DFT results

Q: What does ωB97M-V/SMD//B3LYP-D4 give for the second transition state in the aqueous cleavage of the Sn-O bond of Sn(OH)F2-OSn(OH)3 (a cluster model of SnO2) by HCl (3 further explicit waters, etchant at 1 mol/L, its parts already together, a path on which the metal first binds the new group; at this point: Sn-O breaks)?
A: The Wiberg bond order between the central Sn and the leaving O is 0.05, the IAO partial charge of the central Sn is 1.91 e and the intrinsic atomic orbital (IAO) charge of the departing oxygen is -0.93 e.

Task: estimate the ωB97M-V/SMD//B3LYP-D4 result for the first intermediate in the aqueous cleavage of the Sn-O bond of Sn(OH)3-OZn(OH)(H2O)2 (a cluster model of an oxide of In, Ga, Zn or Sn, such as IGZO or ITO) by HF2⁻ (3 further explicit waters, etchant at 1 mol/L, a path on which the metal first binds the new group; at this point: with the bond whole and a new group other than water on the metal).
Answer: Wiberg bond order between the central Sn and the leaving O 0.44